DFT results

We ran DFT (r2SCAN) on GaPdSr (space group No. 57) and found that its permittivity at 633 nm (ε1) is -6.9 and its permittivity at 633 nm (ε2) is 19.

We ran r2SCAN+rVV10 on PdPt5Te12 (space group C2/m) and found that its calculated band gap is 0.00 eV.